Bi₂AlRhO₆ (space group R3, #146)
functional: HSE06
calculated band gap: 2.95 eV

NiSb23O33(OH)3·H2O (space group P1)
functional: r²SCAN
calculated band gap: 2.24 eV